| crystal | system | functional | remark | mean length of the stretching bonds [Å] |
|---|---|---|---|---|
| 2×1-reconstructed (100) face of silicon with one hydrogen atom chemisorbed on every dimer atom | band of the antisymmetric Hf-Cl stretch of Cl bonded to Hf (2 modes per cell) at the reacting site after the step Si-H* + HfCl4 → Si-HfCl3* + HCl, in-plane cell area of 1.2 nm² | rev-vdW-DF2 | the product may have lower forms | 2.311 |